Compound & Space group & System & Theory & Remark & Result \\
\hline
m-zirconia & - & defect pair of a chlorine substitutional on oxygen and a niobium substitutional on zirconium, charge -1, spin 1/2, on the O site with 3 Zr at a mean 2.09 Å, about C1 symmetry, nucleus: Zr with 7 O at 2.11 to 2.31 Å, 3.02 Å from the atom with the most spin & DFT-HSE06 & not checked against measurements & ⁹¹Zr nuclear quadrupole coupling constant (NQCC) -11.1 MHz; quadrupolar asymmetry parameter η$_Q$ 0.60 \\
ordered Hf$_{0.5}$Zr$_{0.5}$O$_2$ & #7 & defect pair of a magnesium substitutional on hafnium and a nitrogen substitutional on oxygen, polar orthorhombic phase, Hf and Zr in alternate (001) planes, charge +2, spin 1/2, on the O site with 2 Hf and 1 Zr at a mean 2.11 Å, about C1 symmetry, nucleus: Zr with 7 O at 2.09 to 2.29 Å, 3.02 Å from the atom with the most spin & r²SCAN on HSE06 geometries & - & ⁹¹Zr nuclear quadrupole coupling constant (NQCC) -32.6 MHz; local spin population from Voronoi analysis 0.012 electrons \\
monoclinic gallium oxide & - & defect pair of a lithium substitutional on gallium and a zirconium substitutional on gallium, charge 0, spin 1/2, on the Ga site with 4 O at a mean 1.84 Å and the Ga site with 6 O at a mean 2.00 Å, about C1 symmetry, nucleus: Zr with 6 O at 1.92 to 2.29 Å, part of the defect, 4.48 Å from the atom with the most spin & r²SCAN on HSE06 geometries & - & ⁹¹Zr nuclear quadrupole coupling constant (NQCC) -51.3 MHz; local spin population from Voronoi analysis 0.000 electrons \\